DFT results

Nb₂BO (R3̄m, no. 166) | PBE | cell volume per atom 12.0 A^3/atom